First-principles data

GGA-PBEsol gives Zr<sub>5</sub>Se<sub>7</sub>O [R3m] an E<sub>f</sub> of -1.62 eV atom⁻¹.